formula; symmetry; case; functional; remark; result
amorphous 10:1:1 indium-gallium-zinc oxide; -; "In atom (neighbours O at 2.12, 2.14, 2.15, 2.18, 2.30 and 2.33 Å; nearest metal Zn at 2.93 Å; 3.96 Å from the defect) at an O vacancy (charge +2; the missing O was bonded to 4 In; nearest metals In at 2.1 Å, In at 2.2 Å, In at 2.5 Å, In at 2.7 Å and In at 3.0 Å)"; LAK on r2SCAN geometries; "such values missed their lab check, which had only other elements; a learned potential made the glass; includes a lasting rearrangement of the glass; the sign means little, as η is near 1"; "indium-115 quadrupolar coupling C_Q -61 MHz; EFG tensor asymmetry 0.95"
Ti2AlC; P63/mmc; Ge on C's site; PBEsol on r2SCAN geometries; not checked against measurements; defect formation energy of dissolved Ge, carbon chemical potential from diamond, Ge from its bulk 3.85 eV
In replacing As near the interface of HfO₂ on In-terminated InAs(001); -; 5.0 Å into the InAs from interface 2, the lower cation-terminated (001) face of InAs against HfO2, at a site bonded to 4 In; r2SCAN meta-GGA; "one site in one model; one charge is only metastable; includes a wider rearrangement of the stack; its depth differs with its charge; the same calculation in HSE06 missed its lab check"; "thermodynamic charge transition level ε(+4/+3) referenced to the InAs valence band maximum -0.17 eV; thermodynamic charge transition level ε(+4/+1) referenced to the InAs valence band maximum -0.31 eV"
amorphous 2:3:1 indium-gallium-zinc oxide; -; O atom (neighbours Ga at 1.87 Å (which has 5 O), Ga at 1.92 Å (5 O), Ga at 2.06 Å (5 O), Ga at 2.14 Å (5 O)), non-defective cell, melt-quench realization 3, spectrum broadened by 1 eV, photon energies calibrated using the experimental ZnO peak; r2SCAN with a full core hole; "not checked against measurements; a learned potential made the glass"; "σ_peak (O K-edge absorption, 1st of 3 peaks) 1.29 Mb; absolute height of the 2nd of 3 peaks in the oxygen K-edge absorption spectrum 1.00 Mb; O K-edge XAS peak height (absolute cross section, 3rd of 3 peaks) 0.93 Mb"
Rh; Fm-3m; Cu-O pair (Cu on Rh's site and interstitial O), 108-site supercell, 1.84 Å apart, sharing no host neighbours, O beside 3 Rh; PBEsol on rescaled r2SCAN geometries; not checked against measurements; binding energy of the complex (positive if association is favoured) 0.374 eV
near-interface V_O in a ZrO₂/SiO₂/Si(001) heterostructure; -; d = 0.4 Å into a-SiO₂ from the second SiO₂–ZrO₂ interface (#3), site coordinated by 1 Si and 2 Zr; HISS; "one site in one model; shallow levels aren't counted"; "stable defect charge at EF − EV = 0, with EV that of Si 2 e; stable charge state with the Fermi level at the conduction band minimum of Si 0.00 e"
amorphous 1:1:4 indium-gallium-zinc oxide; -; "O atom (bonded to 1 In and 3 Zn; 3.94 Å from the defect) at interstitial H (charge +1; as a hydroxyl; nearest metals Zn at 2.4 Å, Zn at 2.5 Å, Zn at 2.5 Å, Zn at 2.7 Å and In at 3.2 Å)"; r2SCAN meta-GGA; "not checked against measurements; a learned potential made the glass; without the cell's charged background, about 0.2 eV higher per unit of positive charge; with the core hole its sign may differ"; "initial-state chemical shift of the O 1s binding energy from its mean in the defect-free film 0.36 eV; O 1s binding energy shift in the initial-state approximation, relative to the same atom without the defect 0.05 eV"
the third transition state in the aqueous oxidation of the Ge-Si bond of Ge(OH)F2-SiH3 (a cluster model of SiGe) by HO2⁻; -; "3 further explicit waters, etchant at 1 mol/L, multistep oxidation; at this point: 2 Ge-O bonds form and O-O breaks"; B3LYP-D4/C-PCM; -; "length of the Ge–Si bond to the leaving group 4.577 Å; magnitude of the imaginary vibrational frequency 446 cm-1; forming Ge–O bond distance 2.315 Å; ∠(forming bond, bond to LG) 21 °"
clean rutile GeO₂(110) surface; -; etch step COF2(g) → COF (on 1 O) + F (on 1 Ge) (COF2 breaking its C-F bond), 1.07 nm² supercell; rev-vdW-DF2//r2SCAN+rVV10; "not checked against measurements; sensitive to the slab's thickness"; "E(TS) − E(adsorbed reactants) 0.61 eV; ΔE‡ measured from the separated reactants -0.01 eV; activation energy of the reverse reaction 1.33 eV; Ea,overall (largest value of later-state energy minus earlier-state energy) 0.61 eV"
bixbyite In2O3; Ia-3; Mo on In's site next to interstitial O, charge +1, C1 symmetry, local vibrational mode: the 6th highest of 6, mostly of atoms other than the defect's O, in a phonon gap; r2SCAN meta-GGA; -; "kinetic energy fraction of the mode localized on a Mo neighbor at 1.79 Å from the defect O 0.17; KE(defect O)/KE(mode) 0.08; kinetic energy fraction of the mode localized on an O atom near the defect 0.07; kinetic energy fraction of the mode localized on an In atom near the defect 0.06; squared amplitude of the normalized mass-weighted eigenvector on one O atom at a distance of 2.31 Å from the defect O 0.06; squared amplitude of the normalized mass-weighted eigenvector on one O atom at a distance of 2.58 Å from the defect O 0.05"
nitrogen vacancy (V_N) in the vicinity of the Si₃N₄/GaN(11̄00) interface; -; interface 2, depth 1.3 Å into a-Si₃N₄, 3 silicon neighbors; HSE06 hybrid DFT; one site in one model; "net spin magnetic moment in charge state +1 0.00 μB; d(Si–Si), shortest across the vacancy in the +1 charge state 2.60 Å"
reorganized amorphous SiO₂ surface with free OH sites after HCl adsorption to a coverage of 2.8 nm⁻²; -; surface unit cell of 1.45 nm²; HSE06//r2SCAN+rVV10; "a rebuilt layer, which a real surface needn't reach; one patch of a glass that a learned potential made"; "valence band maximum of the slab's upper half relative to vacuum -9.34 eV; local LUMO energy in the slab's upper half (vacuum level as zero) -1.60 eV"
polar Pca2₁ phase of ZrO₂ with 6.25 cat.% In and compensating vacancies on 1.56% of O sites; -; in-plane lattice fixed to the polar phase's (111) plane at -2% biaxial strain, most stable orientation of this phase, one Zr₃₀In₂O₆₃ special quasirandom structure; DFT-LDA; not checked against measurements; "pseudocubic lattice parameter, shortest axis 4.998 Å; intermediate pseudocubic lattice parameter 5.013 Å; largest of the three pseudocubic cell lengths 5.175 Å"
gaseous BMe2(OMe); -; name: methoxydimethylborane; binary-encounter-Bethe (BEB) theory on G0W0 levels//ωB97X-D3(BJ); not checked against measurements; energy of the electron-impact ionisation cross-section maximum 76 eV
hexagonal Ti; P6₃/mmc, no. 194; vacancy-mediated rhodium diffusion, Ti-site substitutional–vacancy pair, vacancy also on the Ti site; r2SCAN meta-GGA; "this method missed its lab check on differences between solutes; a lower path may be missing"; "diffusion activation energy at the equilibrium vacancy concentration 2.83 eV; activation energy of diffusion at a fixed vacancy concentration 0.49 eV"
4H-SiC; -; magnesium-magnesium pair (Mg(Si)–Mg(Si)), one Si(h) and one Si(k) site, total magnetic moment 5 μB in charge state +1 and 4 μB in charge state 0, metastable configuration for charge 0; HSE06 hybrid DFT; "the spin is unsure; such energies were too low in their lab check"; "vertical transition energy for radiative electron capture, initial charge state +1 2.60 eV; vertical photoionisation energy for electron release from charge state 0 3.13 eV; E_opt (vertical), hole photoionization to the valence band from charge +1 0.54 eV"
Hf on Ta's site in amorphous TaB2; -; mean over sites; r2SCAN meta-GGA; a learned potential made the glass; "electrons lost by Hf according to Bader charge analysis 1.68 e; Bader volume of Hf 11.6 Å^3; local moment on the Hf atom 0 μB; shortest interatomic distance from Hf 2.28 Å"
cubic NiAl; Pm3̄m, no. 221; vacancy-mediated lanthanum diffusion, substitutional on the Al site, paired with an Al vacancy, chemical potentials limited by the elemental phases or spontaneous vacancy formation, competing compounds neglected; PBEsol on r2SCAN geometries; "the same calculation in r2SCAN missed its lab check; diffusion in real samples may be far faster"; "Q with thermal equilibrium vacancies (Ni-rich limit) 2.14 eV; Q with thermal equilibrium vacancies (Al-rich limit) 3.26 eV"
amorphous Ga-Zn-O with Ga:Zn = 1:2; -; "O atom (bonded to 1 Ga and 3 Zn; 3.46 Å from the defect) (the lower in coupling of 2 such) at an O vacancy holding two H (charge +2; as one H on metal and a hydroxyl; the missing O was bonded to 2 Ga and 1 Zn; nearest metals Ga at 1.9 Å, Ga at 1.9 Å, Ga at 2.9 Å, Zn at 3.0 Å and Zn at 3.3 Å)"; HSE06 on r2SCAN geometries; "such values missed their lab check; a learned potential made the glass"; ¹⁷O QCC (C_Q) -3.39 MHz
x = 1.75 composition of a-SiOₓ modeled by Si₄₀O₇₀; -; reaction Si-Si + H2 → Si-H + H-Si of one molecule with one Si-Si bond, reaction at one typical bond 2.35 Å long, with 3 O and 1 Si around the attacked silicon and 3 O and 1 Si around the outgoing one, whose remaining bonds lie 105°, 112° and 116° from the reacting bond; transition-state theory on r2SCAN+rVV10; "not checked against measurements; the glass is a bond-switching model; other bonds change too; no tunnelling or back reaction"; log10 of the attempt frequency in s⁻¹ at 900 °C, including the zero-point energy factor 9.5
gaseous InCpMe2; -; name: (cyclopentadienyl)dimethylindium; binary-encounter-Bethe (BEB) theory on G0W0 levels//ωB97X-D3(BJ); not checked against measurements; "electron-impact total ionization cross section (TICS) at 10 eV 0.879 Å²; electron-impact total ionization cross section (TICS) at 12 eV 2.10 Å²; electron-impact total ionization cross section (TICS) at 15 eV 4.78 Å²; electron-impact total ionization cross section (TICS) at 20 eV 9.94 Å²; electron-impact total ionization cross section (TICS) at 30 eV 17.2 Å²; electron-impact total ionization cross section (TICS) at 50 eV 22.9 Å²"
gaseous IF; -; name: iodine monofluoride; G0W0@ωB97X-D3(BJ)//ωB97X-D3(BJ); not checked against measurements; "BE of occupied level 4 (levels counted from the highest, degeneracies grouped) 22.6 eV; BE of occupied level 5 (levels counted from the highest, degeneracies grouped) 36.6 eV"
ordered Hf₀.₅Zr₀.₅O₂; Pc, no. 7; tungsten-vacancy pair (W(Hf)–V(O)), ordered alloy, lowest-energy configuration for each charge state; r2SCAN meta-GGA; not checked against measurements; "relaxation volume in charge state +3 with the Fermi level at the valence band maximum -1.8 Å^3; ΔV_rel (q = +3, EF = EC) 4.4 Å^3"
rutile (TiO₂); -; aluminum-gallium pair (Al(Ti)–Ga(Ti)), charge -1, spin 1/2, about C1 symmetry, nucleus: O with 2 Ti at 1.89 to 1.99 Å and 1 Al at 1.94 Å, 2.69 Å from the atom with the most spin, mean of 2 alike; HSE06 hybrid DFT; this charge is never the stable one; "¹⁷O hyperfine coupling (Axx + Ayy + Azz)/3 -6.36 MHz; ¹⁷O anisotropic HFCC A_aniso (A∥ = A_iso + 2A_aniso) -4.69 MHz; Voronoi spin population of the atom 0.025 electrons; l = 0 projected spin population in the atom's PAW sphere 0.001 electrons; local p-channel spin population (PAW-sphere projection) 0.023 electrons"